Calculated properties

We ran HSE06-D3(BJ)//r2SCAN+rVV10 on the reaction O-H* + TiF4 → O-TiF3* + HF (first ligand exchange) on hydroxylated α-Al2O3(0001) surface bearing 15.3 bridging OH per nm² (simulation cell of area 1.37 nm²) and found that its energy of the slab's lowest unoccupied state relative to the vacuum level after reaction and removal of any gas-phase product is -2.23 eV.
We ran r2SCAN meta-GGA on hafnium carbide (Fm-3m) (tensile loading in the [100] direction, uniaxial stress state) and found that its frequency of the softest non-translational phonon mode in a small supercell under 5% tensile strain (negative values denote imaginary modes) is 3.16 THz and its frequency of the softest non-translational phonon mode in a small supercell under 7.5% tensile strain (negative values denote imaginary modes) is 1.78 THz.
When the reaction TiCpCl3* → Ti(cyclo[CCHCHCHCH])Cl3* + H* on Al-terminated Al3Ti(110) precovered with 8.6 Cl per nm² (1.4 nm² cell) is calculated with RPBE//rev-vdW-DF2 (remark: the surface itself rearranges; an adsorbed state may be short-lived; the layer rearranges into a higher form than its reference, and a lower one may exist; may include a further rebuilding of the surface; the layer is metastable; the reactant is unbound in this method, so this means little), the barrier height from the adsorbed reactant to the transition state is 3.06 eV.
We ran RPBE//r2SCAN+rVV10 on the etch reaction CrF3(s) + 2 CH4(g) → CrF(CH3)2(g) + 2 HF(g) of crystalline CrF3 (R-3c) (remark: only r2SCAN+rVV10 has a lab check's verdict) and found that its energy of the overall reaction per atom removed is 4.75 eV.
We ran r2SCAN ΔSCF on HSE06 geometries on an O atom (bonded to 1 H at 0.97 Å and 1 Ga at 1.88 Å with an angle of 107°; bonded to the added H; 6.2 Å into the amorphous InGa3Zn2O8 from the interface) at an O vacancy with added 2 H (charge +4; 6.2 Å into the amorphous InGa3Zn2O8 from the interface) in a stack of a-HfO2/a-InGa3Zn2O8 stack (remark: atoms' shifts narrowly missed their lab check; one small model of the interface; includes a wider rearrangement of the stack; atoms move off their sites; the passivant doesn't stay bonded at the defect) and found that its change in the same atom's O 1s binding energy on introducing the defect is 1.48 eV.
We ran ωB97M-V//ωB97X-D3(BJ) on PtF6 + SiH2Cl2 → PtClF5 + SiH2ClF (gas-phase ligand exchange) (remark: not checked against measurements; strong spin-orbit coupling is left out) and found that its enthalpy change from reactants to products at 298 K is -123.5 kJ mol⁻¹, its molar Gibbs energy change on reaction at 100 °C and a pressure of 1 bar is -131.7 kJ mol⁻¹, its molar Gibbs energy change on reaction at 200 °C and a pressure of 1 bar is -133.9 kJ mol⁻¹, its molar Gibbs energy change on reaction at 300 °C and a pressure of 1 bar is -136.0 kJ mol⁻¹ and its molar Gibbs energy change on reaction at 400 °C and a pressure of 1 bar is -138.2 kJ mol⁻¹.
When vacancy-assisted Au migration in tungsten (Pm-3n) (occupying the W lattice site, associated with a missing W atom) is calculated with r2SCAN meta-GGA (remark: not checked against measurements), the migration energy for three-dimensional diffusion is 3.53 eV, the maximum saddle-point energy of the dopant-moving jumps, with the lowest dopant–vacancy pair as zero is 2.32 eV and the solute–vacancy binding energy (positive = attractive) is 0.57 eV.
We ran r2SCAN on r2SCAN+rVV10 geometries on an unsupported 6-cation-layer (100) slab cleaved from ferroelectric o-Hf0.5Zr0.5O2 (Pca21) (polar c axis, alternate Hf and Zr layers, 1 × 2 in-plane cell, bare surfaces, 1 Ba-for-Hf substitution and 1 O vacancy per 51 Å² cell, dopants in the outermost cation plane at the face that had the lower vacuum level before doping) (remark: not checked against measurements) and found that its ΔE_sol per Ba, B1 BaO → m-HfO2 is -1.196 eV per Ba and its doping-induced change in the vacuum-level step (face with the higher undoped vacuum level minus face with the lower) is 1.86 eV.
When Ti-substituted Hf0.5Zr0.5O2 with the tetragonal P42/nmc structure and an Ti cation fraction of 12.5% (epitaxially strained to the (111) plane of the polar phase at +2% biaxial strain, in its own lowest-energy orientation, single Hf14Zr14Ti4O64 SQS) is calculated with DFT-LDA (remark: not checked against measurements; the tetragonal cell is distorted, and is tetragonal only on average), the pseudocubic short-axis length is 5.001 Å, the intermediate axis length of the pseudocubic unit cell is 5.022 Å and the longest edge of the pseudocubic cell is 5.189 Å.
When an In atom (bonded to 4 O and 1 H; to 5 O without the defect; 1.87 Å from the defect) at an O vacancy holding two H (charge 0; as two H on metals; the missing O was bonded to 3 In and 1 Zn; nearest metals In at 1.7 Å, Zn at 2.3 Å, In at 2.4 Å, In at 2.7 Å and In at 3.6 Å) in amorphous oxide of In and Zn in the atomic ratio 1:3 is calculated with r2SCAN meta-GGA (remark: such values missed their lab check, which had only other elements; a learned potential made the glass; the sign means little, as η is near 1), the ¹¹⁵In quadrupolar coupling constant C_Q is -239 MHz and the electric-field-gradient (EFG) asymmetry η is 0.94.
We ran optB88-vdW//rev-vdW-DF2 on the splitting of surface-bound Si2H6 into 2 surface-bound SiH3 fragments on molybdenum(110) with a pre-existing fluorine coverage of 7.1 atoms per nm² (A = 1.12 nm²) (remark: the same calculation in rev-vdW-DF2 missed its lab check on clean surfaces' barriers; the layer rearranges into a higher form than its reference, and a lower one may exist; an adsorbed state may be short-lived; no saddle, and the path may rise further) and found that its maximum energy along the proposed path relative to the separately adsorbed products is 0.01 eV.
We ran r2SCAN+rVV10 on the reaction InCl(g) → InCl* (adsorption of a growth species) on clean InP(110) (1.47 nm² cell) and found that its shortest bond from the adsorbed In to the surface's P is 2.71 Å, its shortest bond from the adsorbed In to the surface's In is 3.09 Å and its shortest bond from the adsorbed Cl to the surface's In is 2.59 Å.
We ran r2SCAN+rVV10 on the reaction Ta-N-H* + Ti(NMe2)4 → Ta-N-Ti(NMe2)3* + HNMe2 (next cycle's ligand exchange; following N-H* + TaCl5 → N-TaCl4* + HCl and then N-TaCl4* + NH3 → N-TaCl3(NH2)* + HCl and then N-TaCl3(NH2)* + NH3 → N-TaCl2(NH2)2* + HCl and then N-TaCl2(NH2)2* + NH3 → N-TaCl(NH2)3* + HCl and then N-TaCl(NH2)3* + NH3 → N-Ta(NH2)4* + HCl; the grafted Ta is bonded to one NH of the surface) on β-Si3N4(0001) surface with 6.0 NH2/nm² and 6.0 NH/nm² (simulation cell of area 1.50 nm²) (remark: other bonds change too; charges from the smooth valence density) and found that its net charge on the reacting H atom from Bader analysis of the transition state is 0.48 e and its net charge on the reacting Ti atom from Bader analysis of the transition state is 2.13 e.
We ran LAK on r2SCAN geometries on an O atom (bonded to 3 In and 1 Zn; 3.79 Å from the defect) at interstitial H (charge +1; as a hydroxyl; nearest metals Zn at 2.3 Å, Ga at 2.5 Å, Ga at 2.6 Å, In at 2.6 Å and In at 2.9 Å) in amorphous mixed oxide of indium, gallium and zinc in the atomic proportions 2:1:3 (remark: such values missed their lab check; a learned potential made the glass) and found that its ¹⁷O quadrupole coupling C_Q (eQV_zz/h) is 2.06 MHz.
When the reactant complex of the gas-phase protolysis TaH3Cp2 + CH3SH → TaH3(CH3S)Cp + CpH (spin multiplicity 1) is calculated with ωB97M-V//ωB97X-D3(BJ) (remark: not checked against measurements), the relative enthalpy at 298 K (vs. separated reactants) is -16.1 kJ mol⁻¹.
When the gas-phase reaction AlMeCl2 → AlMeCl + Cl is calculated with a collision-limit estimate on CCSD(T)//PBE0-D3(BJ) (remark: not checked against measurements), the log10 of the upper-bound first-order rate constant (s⁻¹) in the high-pressure limit at 200 °C is -37.9, the log10 of the upper-bound first-order rate constant (s⁻¹) in the high-pressure limit at 300 °C is -28.4 and the log10 of the upper-bound first-order rate constant (s⁻¹) in the high-pressure limit at 400 °C is -21.7.